[HSEsol] Cu4 Ge1 S6 Sn1 (Cm, monoclinic), (100) plane strained biaxially by +1%: calculated minimum direct band gap = 0.524 eV
[DFT-LDA] Cs2 Pd2 Rb1 S4 Tl1 (Cm, monoclinic): calculated minimum direct band gap = 1.233 eV
[r2SCAN+rVV10] Cd1 Ge1 P1 Sb1 (I212121, orthorhombic): calculated minimum direct band gap = 0.237 eV
[PBE0] Ca2 La1 O6 Ta1 (R-3, rhombohedral), (0001) plane strained biaxially by +1.6%: calculated minimum direct band gap = 5.943 eV